Sc₃Co₂Zn (P4/mmm, No. 123) was studied in N12, where its net magnetic moment μ equals 0.0 μ_B/atom.
Within r2SCAN+D3(BJ)-ATM, Sc₃VO₄Cl₄ (Fmm2, No. 42) is found to have a net magnetic moment μ of 0.2 μ_B/atom.
Within SOGGA11, CaMo₂O₄ (I4₁/amd, No. 141) (+3.6% uniaxial strain along [100]) is found to have a net magnetic moment μ of 0.0 μ_B/atom.
Ni₂PbO₄ (Fd3̄m, No. 227) was studied in HISS, where its net magnetic moment μ equals 0.6 μ_B/atom.